DFT results

[DFT-PBEsol] Cd2Mn3Te5 (Cm, monoclinic), Se substituting for Te (site 4 of 5), 1 out of 15 (remark: not the ground state; doubtful: the moment doesn't fit the electron count, so bands are partly filled on this k-mesh): computed HOMO-LUMO energy gap ΔEHL = 0.000 eV
[rev-vdW-DF2] Bi2Sb4Se2Te7 (P1, triclinic), Sn substituting for Bi (next to 2 Se and 4 Te), 1 out of 4: computed HOMO-LUMO energy gap ΔEHL = 0.000 eV